At the RPBE//rev-vdW-DF2 level, CH3CHCHCH2 adsorbed on Ru(10-15) (remark: the same calculation in rev-vdW-DF2 missed its lab check) shows a formation energy referenced to gas-phase CH4 and H2 of 2.95 eV.
According to DD-PBE0, interstitial H in amorphous InGaZnO4 of low density (5.53 g/cm³) (mean over sites, Fermi level at the conduction band minimum, against ½H2) (remark: a learned potential made the glass; not checked against measurements) has an energy of formation for charge state +1 of -0.13 eV and a formation energy in charge state -1 (hydride configurations only for charge -1) of 0.36 eV.
At the r2SCAN+rVV10//rev-vdW-DF2 level, HCO* on Mo(321) (remark: the same calculation in rev-vdW-DF2 missed its lab check) shows a formation energy w.r.t. CH4(g) + H2O(g) + H2(g) of 0.21 eV.